[PBE] orthorhombic CoCuAl2 (Cmme), (110) face, d_slab = 4.2 Å: surface energy = 1.52 J/m2
[PBE] RbAu (Pm-3m), Pt substituting for Au, 25% Pt (remark: doubtful: the moment doesn't fit the electron count, so bands are partly filled on this k-mesh): total magnetic moment per cell = 0.594 μB, largest on-site spin moment = 0.526 μB
[HSE06@PBE] orthorhombic gallium orthoniobate (Cmmm), (010) face, d_slab = 6.7 Å: electron affinity χ = 3.64 eV
[PBE0@PBE] rhombohedral SrCaSTe (R3m), (11-20) face, d_slab = 8.8 Å: computed minimum direct band gap = 3.495 eV